Relaxed structures from a DFT study of interstitial Be at the threading edge (a-type) dislocation in GaN (P63mc)

They can include metastable forms and reference structures, such as a clean host or a free molecule. Learned potentials proposed many of the starting structures, and made any amorphous part.

The defect in the dipole's cell (BeGa340N340, charge -2), relaxed in r2SCAN:
681
Lattice="27.1054 0 -0.0001 1.511 27.6512 -0.0001 0 0 10.3674" pbc="T T T"
Ga 7.867 4.753 -0.001
Ga 17.976 9.808 0.002
Ga 21.074 9.777 0.002
Ga 14.91 9.937 0.002
Ga 24.163 9.852 0.002
Ga 27.196 10.039 0.002
Ga 11.896 10.126 0.002
Ga 19.52 12.553 0.001
Ga 22.578 12.575 0.001
Ga 16.488 12.681 0.002
Ga 25.597 12.753 0.002
Ga 13.498 12.89 0.002
Ga 1.448 13.051 0.001
Ga 10.525 13.119 0.003
Ga 4.454 13.261 0.002
Ga 7.515 13.282 0.003
Ga 18.023 15.398 0
Ga 24.049 15.443 0
Ga 15.062 15.656 0
Ga 26.997 15.759 0
Ga 12.07 15.858 0.004
Ga 2.906 15.968 0.004
Ga 9.044 16.011 0.005
Ga 5.973 16.052 0.005
Ga 13.662 18.605 0.004
Ga 1.308 18.684 0.004
Ga 10.606 18.747 0.005
Ga 4.394 18.796 0.005
Ga 7.506 18.816 0.005
Be 21.028 20.199 -0.001
Ga 18.485 21.134 0.007
Ga 23.571 21.164 0.006
Ga 15.418 21.313 0.004
Ga 26.654 21.361 0.004
Ga 2.715 21.502 0.002
Ga 12.276 21.46 0.002
Ga 5.908 21.566 0.002
Ga 9.1 21.55 0.003
Ga 21.034 23.663 0.015
Ga 17.484 23.914 0.002
Ga 24.589 23.936 0.002
Ga 14.109 24.098 0
Ga 27.983 24.124 0
Ga 10.792 24.242 -0.001
Ga 4.213 24.259 -0.001
Ga 7.506 24.298 0
Ga 19.343 26.476 -0.001
Ga 22.723 26.479 -0.001
Ga 15.929 26.67 0
Ga 26.153 26.676 0
Ga 2.453 26.857 -0.001
Ga 12.543 26.852 -0.001
N 17.978 9.818 1.947
N 21.077 9.784 1.946
N 24.169 9.862 1.946
N 14.907 9.953 1.949
N 11.879 10.144 1.947
N 27.21 10.054 1.945
N 3.036 10.376 1.927
N 8.943 10.418 1.927
N 5.989 10.65 1.904
N 19.525 12.564 1.937
N 22.574 12.585 1.936
N 16.5 12.701 1.944
N 25.584 12.773 1.941
N 13.507 12.912 1.947
N 1.438 13.064 1.939
N 10.532 13.133 1.942
N 4.439 13.29 1.933
N 7.527 13.311 1.934
N 21.037 15.292 1.911
N 18.039 15.424 1.934
N 24.03 15.468 1.933
N 15.076 15.679 1.944
N 26.981 15.777 1.941
N 12.082 15.876 1.946
N 2.892 15.986 1.942
N 9.056 16.028 1.944
N 5.972 16.065 1.944
N 19.569 18.079 1.913
N 22.491 18.098 1.911
N 16.677 18.434 1.936
N 25.38 18.493 1.934
N 13.667 18.619 1.947
N 1.302 18.694 1.945
N 4.392 18.801 1.948
N 7.51 18.821 1.949
N 10.613 18.757 1.949
N 19.522 1.526 1.963
N 16.193 1.585 1.964
N 22.858 1.573 1.963
N 26.253 1.733 1.962
N 12.816 1.751 1.963
N 2.561 1.919 1.964
N 9.421 1.933 1.965
N 5.995 2.097 1.971
N 17.884 4.279 1.959
N 21.163 4.265 1.959
N 24.469 4.339 1.959
N 14.59 4.373 1.96
N 0.727 4.502 1.962
N 11.246 4.54 1.962
N 4.165 4.715 1.97
N 7.822 4.734 1.971
N 19.525 7.013 1.954
N 22.731 7.035 1.954
N 16.326 7.076 1.955
N 25.952 7.148 1.955
N 13.124 7.214 1.956
N 2.091 7.365 1.953
N 9.895 7.417 1.954
N 5.212 7.799 1.953
N 6.78 7.809 1.954
N 18.52 21.152 1.957
N 23.533 21.175 1.956
N 15.44 21.305 1.959
N 26.63 21.348 1.958
N 2.708 21.49 1.955
N 9.104 21.543 1.955
N 12.285 21.454 1.955
N 5.907 21.557 1.955
N 21.032 23.609 1.987
N 17.481 23.887 1.968
N 24.59 23.904 1.968
N 14.111 24.072 1.961
N 27.982 24.092 1.96
N 4.211 24.234 1.96
N 10.795 24.22 1.96
N 7.507 24.278 1.96
N 19.347 26.449 1.97
N 22.719 26.449 1.97
N 15.929 26.64 1.965
N 26.153 26.641 1.964
N 2.452 26.824 1.962
N 12.545 26.824 1.962
N 5.834 26.979 1.964
N 9.177 26.978 1.964
Ga 19.868 19.917 2.424
Ga 22.188 19.935 2.423
Ga 17.851 0.662 2.59
Ga 21.193 0.662 2.59
Ga 14.469 0.828 2.592
Ga 24.589 0.826 2.592
Ga 0.892 1.01 2.592
Ga 11.082 1.012 2.592
Ga 4.31 1.182 2.589
Ga 7.679 1.183 2.589
Ga 16.22 3.433 2.59
Ga 19.521 3.373 2.591
Ga 22.829 3.418 2.59
Ga 12.883 3.589 2.591
Ga 26.184 3.568 2.591
Ga 2.482 3.757 2.595
Ga 9.5 3.774 2.594
Ga 5.995 3.974 2.596
Ga 17.91 6.118 2.592
Ga 21.134 6.104 2.592
Ga 14.689 6.213 2.592
Ga 24.371 6.175 2.591
Ga 0.526 6.333 2.591
Ga 11.451 6.376 2.591
Ga 3.816 6.531 2.592
Ga 8.178 6.552 2.594
Ga 19.52 8.848 2.595
Ga 16.403 8.914 2.596
Ga 22.648 8.869 2.595
Ga 25.755 8.98 2.596
Ga 13.325 9.053 2.597
Ga 1.7 9.184 2.598
Ga 10.293 9.243 2.598
Ga 4.611 9.551 2.592
Ga 7.379 9.567 2.592
Ga 17.979 11.648 2.595
Ga 21.057 11.611 2.593
Ga 24.131 11.691 2.595
Ga 14.943 11.794 2.596
Ga 27.154 11.893 2.595
Ga 11.945 11.993 2.595
Ga 3.009 12.194 2.595
Ga 8.973 12.236 2.595
Ga 5.989 12.403 2.596
Ga 19.511 14.38 2.588
Ga 22.576 14.401 2.588
Ga 16.492 14.534 2.594
Ga 25.59 14.603 2.593
Ga 13.518 14.76 2.594
Ga 1.444 14.894 2.594
Ga 10.526 14.964 2.596
Ga 4.45 15.094 2.598
Ga 7.507 15.115 2.598
Ga 21.037 17.079 2.58
Ga 18.038 17.244 2.592
Ga 24.033 17.287 2.591
Ga 15.114 17.528 2.59
Ga 26.953 17.617 2.59
Ga 12.102 17.715 2.595
Ga 2.873 17.81 2.596
Ga 5.957 17.888 2.597
Ga 9.048 17.853 2.597
Ga 16.924 20.259 2.608
Ga 25.14 20.311 2.607
Ga 1.155 20.521 2.596
Ga 13.819 20.454 2.595
Ga 4.325 20.631 2.594
Ga 10.673 20.59 2.594
Ga 7.503 20.652 2.594
Ga 19.124 22.916 2.594
Ga 22.94 22.936 2.594
Ga 15.733 23.128 2.587
Ga 26.347 23.166 2.587
Ga 2.58 23.321 2.589
Ga 12.415 23.288 2.589
Ga 5.87 23.393 2.59
Ga 9.138 23.381 2.59
Ga 21.032 25.526 2.59
Ga 17.588 25.72 2.593
Ga 24.484 25.733 2.593
Ga 14.194 25.905 2.591
Ga 27.897 25.922 2.592
Ga 4.174 26.075 2.59
Ga 7.506 26.123 2.589
Ga 10.83 26.063 2.59
N 20.235 19.871 4.438
N 21.824 19.883 4.437
N 17.914 6.127 4.546
N 21.128 6.114 4.546
N 14.713 6.218 4.544
N 24.346 6.184 4.544
N 0.445 6.329 4.541
N 11.536 6.368 4.541
N 3.56 6.496 4.522
N 8.44 6.516 4.522
N 19.517 8.845 4.539
N 16.406 8.907 4.54
N 22.642 8.866 4.539
N 13.343 9.042 4.539
N 25.739 8.973 4.537
N 1.661 9.17 4.533
N 10.334 9.224 4.535
N 4.539 9.54 4.504
N 7.454 9.556 4.505
N 17.97 11.635 4.534
N 21.056 11.6 4.533
N 24.138 11.678 4.533
N 14.938 11.781 4.537
N 27.158 11.881 4.535
N 11.942 11.975 4.538
N 3.005 12.19 4.526
N 8.979 12.232 4.527
N 5.99 12.369 4.515
N 19.502 14.356 4.521
N 22.586 14.378 4.52
N 16.49 14.526 4.532
N 25.593 14.597 4.53
N 13.512 14.741 4.538
N 1.45 14.884 4.533
N 10.519 14.952 4.536
N 4.457 15.077 4.531
N 7.5 15.098 4.532
N 21.039 17.025 4.496
N 18.076 17.248 4.518
N 23.999 17.293 4.517
N 15.134 17.511 4.536
N 26.935 17.605 4.534
N 12.108 17.701 4.541
N 2.867 17.799 4.538
N 9.045 17.841 4.54
N 5.953 17.878 4.539
N 28.206 20.514 4.549
N 4.307 20.629 4.547
N 10.688 20.584 4.548
N 7.502 20.65 4.547
N 17.846 0.69 4.558
N 21.197 0.691 4.558
N 14.47 0.852 4.555
N 24.587 0.855 4.555
N 0.889 1.037 4.555
N 11.084 1.034 4.556
N 4.313 1.213 4.559
N 7.675 1.212 4.56
N 19.52 3.392 4.552
N 22.827 3.441 4.551
N 16.22 3.452 4.552
N 12.892 3.606 4.552
N 26.175 3.59 4.551
N 2.466 3.773 4.558
N 9.516 3.786 4.559
N 5.996 4.036 4.571
N 17.098 20.242 4.555
N 24.969 20.297 4.554
N 13.877 20.444 4.55
N 19.19 22.932 4.566
N 22.878 22.953 4.565
N 15.761 23.13 4.554
N 26.32 23.172 4.553
N 2.57 23.331 4.552
N 12.424 23.293 4.552
N 5.867 23.402 4.551
N 9.139 23.387 4.551
N 21.032 25.565 4.567
N 17.595 25.737 4.561
N 24.477 25.754 4.56
N 14.198 25.923 4.555
N 27.893 25.945 4.555
N 4.175 26.097 4.555
N 7.505 26.14 4.554
N 10.828 26.082 4.555
Ga 4.885 7.713 5.088
Ga 7.111 7.729 5.088
Ga 19.521 1.544 5.181
Ga 16.191 1.606 5.182
Ga 22.859 1.597 5.182
Ga 12.82 1.77 5.182
Ga 26.248 1.756 5.182
Ga 2.556 1.941 5.181
Ga 9.426 1.952 5.181
Ga 5.995 2.13 5.178
Ga 17.884 4.287 5.181
Ga 21.161 4.276 5.181
Ga 14.596 4.382 5.179
Ga 24.462 4.352 5.179
Ga 0.708 4.51 5.177
Ga 11.266 4.544 5.176
Ga 4.12 4.735 5.182
Ga 7.868 4.753 5.183
Ga 19.523 7.012 5.183
Ga 22.718 7.035 5.182
Ga 16.337 7.073 5.182
Ga 25.908 7.146 5.18
Ga 13.169 7.207 5.18
Ga 1.944 7.352 5.18
Ga 10.044 7.4 5.181
Ga 17.975 9.809 5.186
Ga 21.074 9.776 5.186
Ga 14.912 9.942 5.186
Ga 24.163 9.853 5.186
Ga 27.194 10.044 5.186
Ga 11.897 10.128 5.186
Ga 3.012 10.373 5.182
Ga 8.97 10.413 5.182
Ga 5.99 10.572 5.171
Ga 19.519 12.551 5.186
Ga 22.579 12.573 5.186
Ga 16.496 12.693 5.185
Ga 25.589 12.766 5.185
Ga 13.5 12.894 5.186
Ga 1.445 13.055 5.185
Ga 10.527 13.12 5.186
Ga 4.453 13.262 5.186
Ga 7.515 13.283 5.187
Ga 21.038 15.269 5.187
Ga 18.051 15.426 5.182
Ga 24.021 15.471 5.181
Ga 15.073 15.663 5.185
Ga 26.986 15.766 5.185
Ga 12.076 15.86 5.188
Ga 2.9 15.971 5.188
Ga 9.046 16.012 5.189
Ga 5.971 16.053 5.189
Ga 19.643 18.115 5.165
Ga 22.42 18.134 5.166
Ga 16.717 18.414 5.192
Ga 25.344 18.476 5.193
Ga 13.689 18.604 5.189
Ga 1.283 18.682 5.189
Ga 10.617 18.747 5.189
Ga 4.384 18.796 5.189
Ga 7.507 18.816 5.189
Ga 18.829 21.108 5.18
Ga 23.231 21.132 5.179
Ga 15.545 21.294 5.181
Ga 26.53 21.341 5.181
Ga 2.673 21.495 5.184
Ga 9.111 21.548 5.185
Ga 12.32 21.453 5.184
Ga 5.898 21.563 5.185
Ga 21.032 23.686 5.198
Ga 17.51 23.893 5.19
Ga 24.562 23.913 5.19
Ga 14.128 24.083 5.184
Ga 27.964 24.108 5.184
Ga 10.8 24.236 5.183
Ga 4.205 24.252 5.183
Ga 7.506 24.294 5.183
Ga 19.345 26.481 5.184
Ga 22.721 26.484 5.184
Ga 15.935 26.662 5.185
Ga 26.146 26.667 5.185
Ga 12.548 26.845 5.183
Ga 2.448 26.85 5.183
Ga 5.837 27.004 5.181
Ga 9.174 27.001 5.181
N 19.522 1.526 7.147
N 16.193 1.585 7.148
N 22.857 1.573 7.147
N 26.252 1.732 7.146
N 12.817 1.75 7.146
N 2.561 1.919 7.148
N 9.421 1.933 7.148
N 17.884 4.279 7.143
N 21.163 4.265 7.142
N 24.469 4.339 7.143
N 14.59 4.373 7.144
N 0.727 4.502 7.145
N 11.246 4.54 7.146
N 19.525 7.013 7.138
N 22.731 7.035 7.138
N 16.326 7.076 7.139
N 25.951 7.149 7.138
N 13.124 7.214 7.14
N 2.09 7.365 7.136
N 9.895 7.417 7.137
N 5.212 7.799 7.136
N 6.78 7.809 7.138
N 17.978 9.82 7.131
N 21.077 9.785 7.13
N 24.168 9.863 7.13
N 14.907 9.954 7.132
N 11.879 10.145 7.131
N 27.21 10.055 7.128
N 3.035 10.376 7.11
N 8.943 10.418 7.111
N 5.989 10.65 7.087
N 19.526 12.567 7.122
N 22.573 12.589 7.121
N 16.501 12.703 7.126
N 25.583 12.775 7.123
N 13.507 12.912 7.13
N 1.438 13.064 7.123
N 10.532 13.133 7.125
N 4.439 13.291 7.117
N 7.527 13.312 7.117
N 21.037 15.303 7.109
N 18.042 15.428 7.112
N 24.027 15.472 7.111
N 15.076 15.68 7.128
N 26.981 15.779 7.125
N 12.082 15.876 7.129
N 2.892 15.986 7.126
N 9.056 16.028 7.128
N 5.972 16.066 7.127
N 19.568 18.122 7.079
N 22.492 18.141 7.079
N 16.674 18.433 7.126
N 25.383 18.492 7.125
N 13.669 18.618 7.13
N 1.301 18.693 7.128
N 4.392 18.8 7.131
N 7.51 18.821 7.132
N 10.613 18.756 7.132
N 18.577 21.128 7.105
N 23.477 21.151 7.105
N 15.45 21.307 7.123
N 26.62 21.35 7.121
N 2.704 21.49 7.133
N 9.105 21.543 7.136
N 12.289 21.454 7.133
N 5.907 21.557 7.136
N 14.112 24.07 7.143
N 27.98 24.09 7.143
N 4.211 24.233 7.142
N 10.796 24.22 7.143
N 7.507 24.278 7.143
N 15.931 26.638 7.148
N 26.151 26.639 7.148
N 2.452 26.824 7.145
N 12.545 26.823 7.145
N 5.834 26.978 7.147
N 9.177 26.978 7.148
N 5.995 2.097 7.155
N 4.165 4.714 7.153
N 7.822 4.733 7.154
N 21.032 23.613 7.177
N 17.486 23.878 7.153
N 24.586 23.894 7.152
N 19.348 26.448 7.156
N 22.718 26.449 7.155
Ga 21.036 17.112 7.743
Ga 17.851 0.661 7.774
Ga 21.193 0.66 7.774
Ga 14.47 0.827 7.774
Ga 24.588 0.825 7.775
Ga 0.891 1.009 7.775
Ga 11.082 1.011 7.775
Ga 4.31 1.182 7.772
Ga 7.679 1.183 7.772
Ga 16.22 3.432 7.774
Ga 19.521 3.372 7.775
Ga 22.829 3.418 7.774
Ga 12.883 3.589 7.774
Ga 26.184 3.567 7.774
Ga 2.482 3.757 7.778
Ga 9.5 3.774 7.778
Ga 5.995 3.974 7.779
Ga 17.91 6.118 7.776
Ga 21.134 6.104 7.776
Ga 14.689 6.214 7.775
Ga 24.371 6.175 7.775
Ga 0.526 6.333 7.774
Ga 11.452 6.376 7.774
Ga 3.816 6.531 7.776
Ga 8.178 6.552 7.777
Ga 19.52 8.848 7.778
Ga 16.404 8.914 7.78
Ga 22.648 8.869 7.779
Ga 25.755 8.981 7.78
Ga 13.325 9.053 7.78
Ga 1.699 9.185 7.781
Ga 10.293 9.243 7.781
Ga 4.611 9.551 7.776
Ga 7.379 9.567 7.775
Ga 21.057 11.613 7.777
Ga 17.98 11.65 7.778
Ga 24.13 11.693 7.778
Ga 14.944 11.795 7.779
Ga 27.153 11.893 7.777
Ga 11.945 11.993 7.778
Ga 3.009 12.194 7.779
Ga 8.973 12.236 7.779
Ga 5.989 12.403 7.779
Ga 19.51 14.385 7.774
Ga 22.577 14.407 7.773
Ga 16.494 14.537 7.774
Ga 25.587 14.606 7.773
Ga 13.518 14.76 7.777
Ga 1.444 14.894 7.778
Ga 10.526 14.964 7.779
Ga 4.45 15.094 7.781
Ga 7.507 15.115 7.781
Ga 18.049 17.252 7.76
Ga 24.022 17.295 7.76
Ga 15.112 17.528 7.779
Ga 26.955 17.616 7.779
Ga 12.102 17.715 7.778
Ga 2.874 17.811 7.78
Ga 5.957 17.888 7.78
Ga 9.047 17.853 7.78
Ga 19.891 19.93 7.778
Ga 22.166 19.948 7.777
Ga 16.935 20.267 7.759
Ga 25.128 20.319 7.759
Ga 1.15 20.522 7.769
Ga 13.824 20.456 7.768
Ga 4.323 20.631 7.774
Ga 10.674 20.59 7.773
Ga 7.503 20.653 7.775
Ga 19.129 22.896 7.785
Ga 22.936 22.917 7.784
Ga 15.732 23.125 7.771
Ga 26.348 23.163 7.771
Ga 2.58 23.321 7.771
Ga 12.415 23.287 7.771
Ga 5.87 23.393 7.773
Ga 9.138 23.38 7.773
Ga 21.032 25.52 7.775
Ga 17.59 25.714 7.773
Ga 24.482 25.728 7.773
Ga 14.194 25.905 7.773
Ga 27.897 25.922 7.773
Ga 4.174 26.074 7.772
Ga 7.506 26.123 7.772
Ga 10.83 26.063 7.772
N 17.848 0.686 9.742
N 21.196 0.688 9.742
N 14.468 0.857 9.738
N 24.59 0.86 9.737
N 0.891 1.042 9.738
N 11.082 1.039 9.739
N 4.314 1.216 9.743
N 7.675 1.215 9.743
N 19.52 3.391 9.736
N 22.827 3.441 9.735
N 16.221 3.452 9.736
N 12.892 3.608 9.735
N 26.175 3.592 9.735
N 2.467 3.775 9.742
N 9.515 3.788 9.742
N 17.915 6.126 9.729
N 21.127 6.114 9.729
N 14.714 6.217 9.728
N 24.346 6.184 9.728
N 0.445 6.329 9.724
N 11.536 6.367 9.725
N 3.56 6.496 9.705
N 8.439 6.516 9.706
N 19.518 8.845 9.723
N 16.406 8.906 9.723
N 22.642 8.866 9.722
N 13.341 9.039 9.722
N 25.739 8.972 9.72
N 1.663 9.167 9.716
N 10.334 9.223 9.718
N 4.54 9.539 9.687
N 7.454 9.555 9.688
N 17.971 11.634 9.718
N 21.056 11.601 9.716
N 24.138 11.677 9.717
N 14.932 11.773 9.72
N 27.165 11.873 9.717
N 11.939 11.972 9.722
N 3.008 12.187 9.709
N 8.978 12.23 9.711
N 5.991 12.367 9.699
N 19.5 14.362 9.707
N 22.588 14.383 9.706
N 16.47 14.504 9.713
N 25.614 14.575 9.711
N 13.502 14.735 9.721
N 1.46 14.878 9.716
N 10.515 14.949 9.72
N 4.461 15.074 9.714
N 7.5 15.096 9.715
N 21.038 17.068 9.672
N 18.005 17.197 9.69
N 24.069 17.242 9.689
N 15.096 17.5 9.721
N 26.972 17.594 9.719
N 12.09 17.696 9.724
N 2.885 17.794 9.721
N 9.039 17.838 9.723
N 5.957 17.876 9.722
N 19.667 19.833 9.748
N 22.394 19.856 9.747
N 16.865 20.256 9.711
N 25.2 20.313 9.71
N 13.796 20.445 9.726
N 1.178 20.516 9.724
N 4.331 20.629 9.728
N 7.501 20.65 9.729
N 10.663 20.584 9.728
N 15.727 23.142 9.742
N 26.354 23.186 9.741
N 2.584 23.338 9.735
N 12.409 23.3 9.736
N 5.871 23.405 9.734
N 9.135 23.39 9.734
N 17.586 25.749 9.74
N 24.487 25.767 9.739
N 14.19 25.934 9.738
N 27.901 25.956 9.737
N 4.179 26.102 9.738
N 7.505 26.143 9.737
N 10.825 26.087 9.738
N 5.996 4.038 9.754
N 19.126 22.913 9.756
N 22.942 22.938 9.755
N 21.033 25.546 9.753
Ga 4.885 7.713 10.272
Ga 7.111 7.728 10.272
Ga 19.521 1.542 10.365
Ga 16.191 1.606 10.365
Ga 22.859 1.597 10.365
Ga 12.818 1.773 10.365
Ga 26.25 1.76 10.365
Ga 2.557 1.944 10.365
Ga 9.425 1.954 10.365
Ga 5.995 2.132 10.362
Ga 17.884 4.287 10.365
Ga 21.161 4.275 10.365
Ga 14.596 4.381 10.363
Ga 24.462 4.351 10.363
Ga 0.708 4.511 10.36
Ga 11.265 4.545 10.36
Ga 4.121 4.736 10.366
Ga 19.523 7.012 10.366
Ga 22.717 7.035 10.365
Ga 16.337 7.072 10.365
Ga 25.907 7.145 10.364
Ga 13.169 7.205 10.363
Ga 1.945 7.35 10.364
Ga 10.044 7.399 10.364
Ga 3.013 10.371 10.365
Ga 8.97 10.412 10.366
Ga 5.991 10.571 10.354
Ga 21.038 15.288 10.355
Ga 19.551 18.041 10.361
Ga 22.512 18.062 10.36
Ga 16.672 18.416 10.359
Ga 25.387 18.478 10.359
Ga 5.838 27.007 10.365
Ga 9.172 27.005 10.365
